First-principles data

Crystal & Symmetry & Theory & Result \\
\hline
CsNaRu$_2$O$_6$ & P$\bar{3}$1m & r2SCAN+rVV10 & volume 16.4 Å³ per atom \\
Fe$_2$Al$_2$Si & I4/mmm & PBEsol & magnetic moment 0.00 μB per atom \\